## orthorhombic zirconium(IV) sulfide (ZrS2) (Pca21, no. 29), -1.5% strain applied along the [100] axis
GFN1-xTB (tight binding) results
calculated min. direct gap: 0.604 eV

## Pb2SSe, sheet
hybrid DFT (HSE06) results
calculated min. direct gap: 1.887 eV

## tetragonal PbTi2SnO6 (P4/mmm, no. 123), at 1.5 GPa
TPSS results
calculated min. direct gap: 1.255 eV

## orthorhombic ordered Sn0.5Si0.5O2 (Cmmm, no. 65), at the lattice parameters of TiSiO4
GW (G₀W₀@LDA) results
calculated min. direct gap: 5.600 eV

## tetragonal Cu2AlGaS4 (I-4, no. 82)
DFT-LDA results
calculated min. direct gap: 0.933 eV

## rhombohedral LaYCr2O6 (R3, no. 146), at 7.5 GPa
DFT (PBEsol) results
calculated min. direct gap: 1.385 eV

## rhombohedral PbCdSSe (R3m, no. 160), under biaxial strain of +3% in the (0001) plane
PBE0 results
calculated min. direct gap: 2.148 eV

## orthorhombic ordered Ge1.5Si1.5N4 (Imm2, no. 44), +1.5% strain applied along the [100] axis
PBE0@PBE results
calculated min. direct gap: 3.886 eV